Relaxed structures from a DFT study of these cases:
- rock-salt MgO with 12 Be for Mg in 16 formula units; lowest arrangement found, stress-free
- wurtzite MgO with 12 Be for Mg in 16 formula units; lowest arrangement found, stress-free
- wurtzite BeO; stress-free

They can include metastable forms, forms that only their symmetry keeps from distorting, and reference structures, such as a clean host or a free molecule. Many lattices were held, and may come from another functional. Learned potentials proposed many of the starting structures, and made any amorphous part.

A crystal, started in the rock salt structure (Be3MgO4), loosely relaxed in PBEsol with the lattice free:
{"group": "Imma", "cell": {"a": 7.66, "b": 7.696, "c": 7.447}, "sites": [["Be", "4a", 0, 0, 0], ["Be", "4e", 0, 0.25, 0.2492], ["Be", "8g", 0.25, 0.0173, 0.25], ["Be", "8i", 0.2347, 0.25, 0.9997], ["Mg", "4b", 0, 0, 0.5], ["Mg", "4e", 0, 0.25, 0.7499], ["O", "4c", 0.25, 0.25, 0.25], ["O", "4d", 0.25, 0.25, 0.75], ["O", "4e", 0, 0.25, 0.0123], ["O", "4e", 0, 0.25, 0.484], ["O", "8f", 0.2375, 0, 0], ["O", "8h", 0, 0.0123, 0.2361]]}

A crystal, started in the rock salt structure (Be3MgO4), loosely relaxed in PBEsol with the lattice free:
{"group": "I4/mmm", "cell": {"a": 7.684, "c": 7.432}, "sites": [["Be", "4d", 0, 0.5, 0.25], ["Be", "4e", 0, 0, 0.2279], ["Be", "8f", 0.25, 0.25, 0.25], ["Be", "8i", 0, 0.2467, 0], ["Mg", "8j", 0, 0.2519, 0.5], ["O", "2a", 0, 0, 0], ["O", "2b", 0, 0, 0.5], ["O", "4c", 0, 0.5, 0], ["O", "8h", 0.2397, 0.2397, 0], ["O", "16n", 0, 0.2498, 0.2348]]}

A crystal, started in the rock salt structure (Be3MgO4), relaxed in PBEsol with the lattice free:
{"group": "I4_1", "cell": {"a": 8.56, "c": 6.742}, "sites": [["Be", "8b", 0.0825, 0.2181, 0.0491], ["Be", "8b", 0.092, 0.7018, 0.3601], ["Be", "8b", 0.1036, 0.8187, 0.7476], ["Mg", "8b", 0.1122, 0.387, 0.7188], ["O", "8b", 0.0828, 0.341, 0.4299], ["O", "8b", 0.0897, 0.1668, 0.8079], ["O", "8b", 0.0956, 0.7483, 0.1251], ["O", "8b", 0.124, 0.8686, 0.5117]]}

A crystal, started in the rock salt structure (Be3MgO4), relaxed in PBEsol with the lattice free:
{"group": "P-1", "cell": {"a": 5.99, "b": 7.181, "c": 7.276, "alpha": 76.16, "beta": 67.27, "gamma": 66.91}, "sites": [["Be", "2i", 0.0381, 0.1515, 0.47], ["Be", "2i", 0.1055, 0.9591, 0.1067], ["Be", "2i", 0.1117, 0.6173, 0.9466], ["Be", "2i", 0.3879, 0.1175, 0.8919], ["Be", "2i", 0.3907, 0.2848, 0.1748], ["Be", "2i", 0.4345, 0.5901, 0.3031], ["Mg", "2i", 0.095, 0.391, 0.6596], ["Mg", "2i", 0.3788, 0.8475, 0.5654], ["O", "2i", 0.0074, 0.9739, 0.6704], ["O", "2i", 0.0445, 0.1691, 0.9422], ["O", "2i", 0.12, 0.4242, 0.1222], ["O", "2i", 0.1575, 0.6281, 0.4488], ["O", "2i", 0.319, 0.1552, 0.3986], ["O", "2i", 0.4058, 0.611, 0.7956], ["O", "2i", 0.4215, 0.8728, 0.9952], ["O", "2i", 0.4351, 0.2652, 0.692]]}

A crystal, started in the rock salt structure (Be3MgO4), relaxed in r2SCAN+rVV10 with the lattice free:
{"group": "C2/m", "cell": {"a": 8.276, "b": 10.485, "c": 6.71, "beta": 127.96}, "sites": [["Be", "4h", 0, 0.3832, 0.5], ["Be", "4i", 0.0778, 0.5, 0.2286], ["Be", "8j", 0.0742, 0.2829, 0.2215], ["Be", "8j", 0.2091, 0.1343, 0.9873], ["Mg", "4h", 0, 0.1294, 0.5], ["Mg", "4i", 0.1431, 0, 0.2662], ["O", "4g", 0, 0.1457, 0], ["O", "4g", 0, 0.3848, 0], ["O", "4i", 0.1163, 0.5, 0.733], ["O", "4i", 0.1205, 0, 0.7882], ["O", "8j", 0.1184, 0.26, 0.77], ["O", "8j", 0.2233, 0.3749, 0.4591]]}

A crystal, started in the rock salt structure (Be3MgO4), relaxed in r2SCAN+rVV10 with the lattice free:
{"group": "P-1", "cell": {"a": 5.999, "b": 7.159, "c": 7.236, "alpha": 75.87, "beta": 67.03, "gamma": 66.69}, "sites": [["Be", "2i", 0.0371, 0.1528, 0.4701], ["Be", "2i", 0.106, 0.9601, 0.1059], ["Be", "2i", 0.114, 0.6171, 0.9481], ["Be", "2i", 0.3889, 0.2848, 0.1764], ["Be", "2i", 0.3925, 0.1177, 0.8906], ["Be", "2i", 0.4341, 0.5887, 0.3051], ["Mg", "2i", 0.0968, 0.3882, 0.6594], ["Mg", "2i", 0.3776, 0.8497, 0.5659], ["O", "2i", 0.006, 0.9719, 0.6716], ["O", "2i", 0.0428, 0.1702, 0.9394], ["O", "2i", 0.1202, 0.4239, 0.1233], ["O", "2i", 0.1574, 0.627, 0.4483], ["O", "2i", 0.3174, 0.155, 0.4027], ["O", "2i", 0.4061, 0.6115, 0.7946], ["O", "2i", 0.422, 0.8741, 0.9928], ["O", "2i", 0.4374, 0.2657, 0.6912]]}

A crystal, started in the rock salt structure (Be3MgO4), relaxed in r2SCAN+rVV10 with the lattice free:
{"group": "I4_1", "cell": {"a": 8.537, "c": 6.716}, "sites": [["Be", "8b", 0.0819, 0.216, 0.0487], ["Be", "8b", 0.0913, 0.7016, 0.3597], ["Be", "8b", 0.1038, 0.8191, 0.7467], ["Mg", "8b", 0.112, 0.3871, 0.7207], ["O", "8b", 0.0829, 0.3408, 0.4307], ["O", "8b", 0.0896, 0.1663, 0.807], ["O", "8b", 0.0955, 0.749, 0.125], ["O", "8b", 0.1239, 0.8695, 0.5116]]}

A crystal, started in the rock salt structure (Be3MgO4), relaxed in LDA with the lattice free:
{"group": "P-1", "cell": {"a": 5.946, "b": 7.106, "c": 7.192, "alpha": 75.97, "beta": 67.19, "gamma": 66.81}, "sites": [["Be", "2i", 0.0371, 0.1521, 0.4699], ["Be", "2i", 0.1063, 0.9586, 0.1062], ["Be", "2i", 0.1113, 0.6174, 0.9462], ["Be", "2i", 0.3876, 0.1181, 0.8924], ["Be", "2i", 0.3905, 0.2851, 0.1756], ["Be", "2i", 0.4345, 0.5896, 0.3032], ["Mg", "2i", 0.0958, 0.3892, 0.6594], ["Mg", "2i", 0.378, 0.849, 0.5652], ["O", "2i", 0.0061, 0.9735, 0.6711], ["O", "2i", 0.0445, 0.1695, 0.9411], ["O", "2i", 0.1195, 0.4235, 0.1227], ["O", "2i", 0.1576, 0.6274, 0.4488], ["O", "2i", 0.3181, 0.1552, 0.4006], ["O", "2i", 0.4054, 0.6119, 0.7957], ["O", "2i", 0.4218, 0.8728, 0.9945], ["O", "2i", 0.4358, 0.2654, 0.6917]]}

A crystal, started in the rock salt structure (Be3MgO4), relaxed in LDA with the lattice free:
{"group": "I4_1", "cell": {"a": 8.474, "c": 6.667}, "sites": [["Be", "8b", 0.0826, 0.2182, 0.049], ["Be", "8b", 0.092, 0.702, 0.3604], ["Be", "8b", 0.1034, 0.819, 0.7475], ["Mg", "8b", 0.1121, 0.3873, 0.7197], ["O", "8b", 0.083, 0.3411, 0.4303], ["O", "8b", 0.0901, 0.1663, 0.807], ["O", "8b", 0.0955, 0.7482, 0.1249], ["O", "8b", 0.1243, 0.8688, 0.5113]]}

A crystal, started in the rock salt structure (Be3MgO4), relaxed in PBEsol with the lattice free:
{"group": "Cm", "cell": {"a": 8.778, "b": 11.003, "c": 7.174, "beta": 124.04}, "sites": [["Be", "2a", 0.1546, 0.5, 0.4195], ["Be", "2a", 0.3991, 0, 0.9251], ["Be", "4b", 0.1077, 0.2587, 0.5729], ["Be", "4b", 0.1442, 0.296, 0.9433], ["Be", "4b", 0.2112, 0.095, 0.0655], ["Be", "4b", 0.4565, 0.2557, 0.0769], ["Be", "4b", 0.4978, 0.4028, 0.6225], ["Mg", "2a", 0.205, 0.5, 0.7846], ["Mg", "2a", 0.4642, 0.5, 0.2611], ["Mg", "4b", 0.3363, 0.124, 0.4978], ["O", "2a", 0.0765, 0, 0.8358], ["O", "2a", 0.2359, 0, 0.2533], ["O", "2a", 0.3389, 0.5, 0.4343], ["O", "2a", 0.4676, 0, 0.7659], ["O", "4b", 0.0017, 0.2405, 0.6964], ["O", "4b", 0.1096, 0.3876, 0.5139], ["O", "4b", 0.1127, 0.1308, 0.5003], ["O", "4b", 0.1501, 0.2195, 0.1278], ["O", "4b", 0.3218, 0.3669, 0.0113], ["O", "4b", 0.3796, 0.1229, 0.0315]]}

A crystal, started in the rock salt structure (Be3MgO4), relaxed in PBEsol with the lattice free:
{"group": "C2/m", "cell": {"a": 8.231, "b": 10.51, "c": 6.701, "beta": 127.69}, "sites": [["Be", "4g", 0, 0.3806, 0], ["Be", "4i", 0.0779, 0.5, 0.7301], ["Be", "8j", 0.0759, 0.2797, 0.7213], ["Be", "8j", 0.2161, 0.1325, 0.49], ["Mg", "4g", 0, 0.1294, 0], ["Mg", "4i", 0.1425, 0, 0.7645], ["O", "4h", 0, 0.1462, 0.5], ["O", "4h", 0, 0.3843, 0.5], ["O", "4i", 0.1169, 0.5, 0.237], ["O", "4i", 0.1225, 0, 0.2874], ["O", "8j", 0.1198, 0.2597, 0.2697], ["O", "8j", 0.2215, 0.3742, 0.9608]]}

A crystal, started in the rock salt structure (Be3MgO4), relaxed in LDA with the lattice free:
{"group": "Cm", "cell": {"a": 8.615, "b": 10.894, "c": 7.083, "beta": 124.31}, "sites": [["Be", "2a", 0.145, 0.5, 0.408], ["Be", "2a", 0.4013, 0, 0.9246], ["Be", "4b", 0.1107, 0.2582, 0.5775], ["Be", "4b", 0.1425, 0.2996, 0.9449], ["Be", "4b", 0.2086, 0.0955, 0.0634], ["Be", "4b", 0.4593, 0.2547, 0.0833], ["Be", "4b", 0.4936, 0.4026, 0.6188], ["Mg", "2a", 0.2126, 0.5, 0.7835], ["Mg", "2a", 0.4664, 0.5, 0.2607], ["Mg", "4b", 0.3378, 0.1242, 0.4953], ["O", "2a", 0.0699, 0, 0.8332], ["O", "2a", 0.2313, 0, 0.2506], ["O", "2a", 0.3336, 0.5, 0.427], ["O", "2a", 0.4728, 0, 0.768], ["O", "4b", 0.0012, 0.2402, 0.6985], ["O", "4b", 0.1055, 0.3871, 0.5103], ["O", "4b", 0.1138, 0.1303, 0.5025], ["O", "4b", 0.155, 0.2211, 0.1338], ["O", "4b", 0.3244, 0.3668, 0.0114], ["O", "4b", 0.3811, 0.1216, 0.0326]]}
